Computed values

| crystal | space group | case | functional | result |
|---|---|---|---|---|
| HgFeC4N4S4 | I-4, #82 | neutral C on the N site, supercell of 28 atoms | r²SCAN | DOS near EF (about ±0.4 eV) 0.139 states/eV per atom; degree of spin polarisation around EF -99.68 %; net spin magnetisation per cell 8.999 Bohr magnetons; maximum atom-resolved spin moment 3.713 Bohr magnetons |
| Fe3PtPd2 | Pmmm, #47 | (110) slab, film thickness 8.7 Å | HSE | net spin moment 1.85 μ_B/atom |